- AlN (aluminum nitride), substitutional lithium on the aluminum site (LiAl), charge +1, spin 3/2, about C3v symmetry, nucleus: N with 3 Al at 1.89 to 1.92 Å and 1 Li at 2.09 Å, with the most spin, mean of 3 alike: HSE06 principal ¹⁴N hyperfine value (smallest in size) -4.98 MHz, principal ¹⁴N hyperfine value (middle in size) -5.06 MHz, principal ¹⁴N hyperfine value (largest in size) 28.6 MHz, core-polarization part of the isotropic ¹⁴N hyperfine coupling -11.2 MHz
- cobalt 6-mer on clean hexagonal La₂O₃(0001), putative global minimum, unreacted with the surface: PBEsol (remark: the same calculation in r2SCAN+rVV10 missed its lab check) binding energy per atom against isolated adatoms (positive if bound) 2.28 eV, energy to detach one atom as an isolated adatom 2.82 eV, energy per atom relative to the bulk metal 1.81 eV, binding energy per atom against free atoms (positive if bound) 4.01 eV, energy to split into adsorbed clusters of 4 and 2 atoms 2.69 eV, energy to split into adsorbed clusters of 3 and 3 atoms 2.33 eV